Calculated properties

When the 8-formula-unit SrZrO3 perovskite supercell with 1 Ta substituted for Zr and 1 N for O (stress-free P1 cell, most stable ordering found, pseudocubic frame with a ≤ b ≤ c) is calculated with PBEsol on r2SCAN+rVV10 geometries (remark: this method missed its lab check), the high-frequency dielectric constant along a is 4.77, the high-frequency relative permittivity ε∞ in the b direction is 4.79 and the optical permittivity ε∞ along c is 5.01.